Simulation summary

We ran r2SCAN on AgC4Mg3O12 in No. 5 (evaluated at temperature T = 300 K) and found that its lattice thermal conductivity (a) is 3.9 W/(m K), its lattice thermal conductivity (b) is 3.1 W/(m K) and its lattice thermal conductivity (c) is 4.4 W/(m K).